r²SCAN+rVV10 run on Bi₃CaSr (space group Pnna, #52) finished: density of states at the Fermi level = 0.25 per eV per atom
r2SCAN run on AuCu₄Sr₂As₃ (space group P4̄m2, #115) finished: density of states at the Fermi level = 0.26 per eV per atom
r2SCAN run on Bi₂VHf₆ (space group P6̄2m, #189) finished: density of states at the Fermi level = 0.51 per eV per atom
r2SCAN run on Ga₃Zn₈Ba₃ (space group C2/m, #12) finished: density of states at the Fermi level = 0.39 per eV per atom
r2SCAN run on ordered V₂Sn₀.₅Si₀.₅C (space group P6̄m2, #187) finished: density of states at the Fermi level = 0.62 per eV per atom
r²SCAN+rVV10 run on PtMn₂Te₆ (space group P3̄1m, #162) finished: density of states at the Fermi level = 0.38 per eV per atom
r2SCAN run on In₉Zn₂Ca₃ (space group Immm, #71) finished: density of states at the Fermi level = 0.35 per eV per atom
r²SCAN+rVV10 run on Ir₂CsSb₂ (space group I4/mmm, #139) finished: density of states at the Fermi level = 0.29 per eV per atom